With r2SCAN+rVV10, we obtain for a free-standing (011) film of 8 cation layers cut from polar orthorhombic (Pca21) ZrO2 (polar axis c, with 3 H2O taken up on each face per 38 Å² cell) (remark: not checked against measurements) a normalised mid-film polar displacement δ/δ_bulk along the bulk displacement direction of 67 %, an in-plane cation–anion polar displacement magnitude δ_∥ at the film center of 0.202 Å and a mid-slab polar offset of cations from anions in the direction of the positive surface of 0.070 Å.

With r2SCAN+rVV10, we obtain for a substrate-free HfO2 film with a thickness of 8 cation layers, cut parallel to the (101) plane of the polar Pca21 crystal (polar axis c, with 2 × (O replaced by 2 F) on each face per 36 Å² cell) (remark: not checked against measurements; it may have no barrier to the lower form; only metastable) a normalised mid-film polar displacement δ/δ_bulk along the bulk displacement direction of 49 %, an in-plane cation–anion polar displacement magnitude δ_∥ at the film center of 0.142 Å and a mid-slab polar offset of cations from anions in the direction of the positive surface of 0.061 Å.

With r2SCAN+rVV10, we obtain for a substrate-free Hf0.5Zr0.5O2 film with a thickness of 3 cation layers, cut parallel to the (111) plane of the polar Pca21 crystal (polar axis c, Hf and Zr in alternate planes, with 4 H2O taken up on each face per 45 Å² cell) (remark: not checked against measurements) a normalised mid-film polar displacement δ/δ_bulk along the bulk displacement direction of 76 %, an in-plane cation–anion polar displacement magnitude δ_∥ at the film center of 0.218 Å and a mid-slab polar offset of cations from anions in the direction of the positive surface of 0.065 Å.